{"formula": "Ga2 Pd1 Pt1 Zr2", "sg": "P-6m2, #187", "case": "neutral V(Ga) (next to 3 Pt), 36-atom cell", "xc": "r²SCAN+SOC", "N(E) within ~0.4 eV of E_F [states/eV per atom]": 0.651}
{"formula": "O1 Zr3", "sg": "R-3c, #167", "xc": "mBEEF", "N(E) within ~0.4 eV of E_F [states/eV per atom]": 0.537}
{"formula": "N1 Sn1 Ti2", "sg": "P63/mmc, #194", "case": "neutral V(N), 32-atom cell", "xc": "PBEsol", "N(E) within ~0.4 eV of E_F [states/eV per atom]": 0.681}
{"formula": "Ag1 Mg1 O6 Se2", "sg": "C2/m, #12", "case": "neutral O(i), 30-atom cell", "xc": "r2SCAN", "N(E) within ~0.4 eV of E_F [states/eV per atom]": 0.202}